Simulation summary

rev-vdW-DF2 predicts that Ni(CH3N(CH2)CH2CH2N(CH3)CH3) adsorbed on Al-terminated NiAl(100) has a minimum adsorbate–surface Ni–Al distance of 2.33 Å, a shortest Ni_ads–Ni_surf distance of 2.69 Å, a minimum adsorbate–surface C–Al distance of 2.05 Å, a minimum adsorbate–surface N–Al distance of 2.15 Å, a length of the longest C-N bond within the adsorbed species of 1.53 Å and a C–C bond length in the adsorbate of 1.53 Å.
rev-vdW-DF2 predicts that Ni(Me-amd)2 adsorbed on Al-terminated Ni2Al3(10-11) (Me-amd: N,N'-dimethylacetamidinate) (remark: some starts fell apart, so it may be short-lived) has a minimum adsorbate–surface Ni–Al distance of 2.31 Å, a minimum adsorbate–surface N–Al distance of 2.01 Å, a length of the longest C-N bond within the adsorbed species of 1.49 Å, a C–C bond length in the adsorbate of 1.51 Å and a length of the longest Ni-N bond within the adsorbed species of 2.18 Å.